Within PBEsol on HSE06 geometries, Al replacing Si next to an O interstitial (Al_Si–O_i) in beta-Si3N4 in P63/m (charge +1, spin 1, about C1 symmetry, nucleus: N with 2 Si at 1.73 to 1.75 Å and 1 Al at 1.83 Å, 3.0 Å from the atom with the most spin) is found to have a ¹⁴N Fermi contact hyperfine constant of 5.03 MHz, an axial part b of the ¹⁴N hyperfine interaction (A∥ = a_iso + 2b) of 8.18 MHz and an atomic spin population (Voronoi partitioning) of 0.338 electrons.
Within B3LYP-D4/C-PCM, HF2⁻-induced splitting of SiH3-SnH3 (SiGeSn model cluster) at its Si–Sn bond under aqueous conditions (3 additional explicit water molecules, 1 M etchant, associative mechanism) (remark: this method missed its lab check) is found to have a free-energy increase ΔG at 25 °C between the two states identified by ωB97M-V as setting the barrier of 65.4 kJ mol⁻¹.
Within PBEsol, interstitial Mg diffusion in α-Al2O3 in R-3c (path: the lowest for long-range travel, charge +2) (remark: not checked against measurements) is found to have a ΔP_min, lowest principal value of the transition-state elastic dipole tensor less the orientational average of the ground-state one (P > 0 for expansion) of 5.7 eV, an intermediate principal component of the activation elastic dipole, saddle point minus orientation-averaged ground state (positive if it expands the crystal) of 9.6 eV and a ΔP_max, largest principal elastic dipole of the transition state after subtracting the orientation-averaged ground-state dipole (positive for dilatation of the crystal) of 29.1 eV.
Within r2SCAN+rVV10, an inhibitor layer of (3-aminopropyl)triethoxysilane (bound by APTES → SiC7H18NO2* + C2H5O*) on bare W(110) (1.48 nm² cell) (remark: this method missed its lab check on layers' densities and losses) is found to have a reaction energy per added molecule from 0 to 0.7 per nm² of -4.26 eV, a reaction energy per added molecule from 0.7 to 1.3 per nm² of -2.89 eV and a reaction energy per added molecule from 1.3 to 2 per nm² of 1.32 eV.
Substitutional Ge next to a N interstitial (Ge_Si–N_i) in diamond cubic Si (charge 0, Cs symmetry, local vibrational mode: the highest of 3 found about its light atoms) was studied in r²SCAN (remark: further local modes may be missing), where its ν_harm equals 889 1/cm, its ω_harm (64-site cell, 1 k-point) equals 901 1/cm, its ν̃_harm (¹⁴N → ¹⁵N at the defect's N) equals 866 1/cm and its harmonic wavenumber for ²⁸Si → ³⁰Si substitution at a site 1.73 Å from the N atom of the defect equals 885 1/cm.
the reaction MoCp2Cl2* + Si* → MoCp2Cl* + SiCl* on Mo(110) was studied in rev-vdW-DF2 (remark: this method missed its lab check; the barrier may be too low, as DFT didn't follow the whole path; the barrier may be far too high, as the path may not begin at the reactant's lowest pose), where its activation barrier from reactants adsorbed at infinite separation equals 1.34 eV.
Cu_6 adsorbed on 4H-SiC(0001) precovered with 1 ML of H (one atop each topmost Si) (unreacted on the surface) was studied in r2SCAN+rVV10 (remark: this method missed its lab check; rests on an intact structure that is metastable against reacting with the surface), where its energy of the heaped or upright form less the flat-lying form equals -0.20 eV.
Within HSE06 ΔSCF on r2SCAN+rVV10 geometries, an Al atom (bonded to 2 C and Cl, and to O of the surface) of intact adsorbed AlMe2Cl on pristine (-111) facet of m-HfO2 (adsorbed at a surface density of 0.76 × 10¹⁴ per cm²) (remark: its lab check passed, but had no case like this; its calibration, in a metal, may not carry over) is found to have an Al 2p3/2 core ionization energy (relative to the vacuum level of the surface with no adsorbate, calibrated using one experimental peak) of 78.41 eV.
CCHCH2CHCCCH2CO adsorbed on Ir(111) was studied in RPBE//rev-vdW-DF2 (remark: the same calculation in rev-vdW-DF2 missed its lab check), where its formation energy taking CH4(g), H2O(g) and H2(g) as reference states equals 10.16 eV.
the Ca vacancy on the Ca-terminated (010) surface of CrB-type CaSi (bulk-truncated surface, most stable termination) was studied in r²SCAN (remark: not checked against measurements; uses lower magnetic states in which it wasn't relaxed), where its ΔEf^eff vs. stoichiometric bulk at 300 °C equals 0.87 eV.
the boron–rhodium neutral-atom pair in isolation (lowest state found, impact parameter b = 0, vs. Ecm) was studied in scalar-relativistic CCSD(T) (remark: not checked against measurements), where its distance of closest approach at 1 eV equals 1.264 Å, its distance of closest approach at 3 eV equals 1.222 Å, its distance of closest approach at 10 eV equals 1.123 Å, its distance of closest approach at 30 eV equals 0.978 Å, its distance of closest approach at 100 eV equals 0.783 Å and its distance of closest approach at 300 eV equals 0.581 Å.
An O atom (bonded to 2 In, 1 Ga and 1 Zn; to 3 In and 1 Zn without the defect; 3.33 Å from the defect) at interstitial H (charge -1; as a hydroxyl; nearest metals Zn at 2.4 Å, Ga at 2.5 Å, In at 2.6 Å, In at 2.7 Å and In at 2.8 Å) in amorphous indium gallium zinc oxide with an atomic ratio of In:Ga:Zn = 5:1:3 was studied in LAK on r2SCAN geometries (remark: such values missed their lab check; a learned potential made the glass; metals trap two of the electrons, and in HSE06 such forms are almost never as stable as charge +1), where its ¹⁷O quadrupole coupling constant (C_Q) equals -2.25 MHz.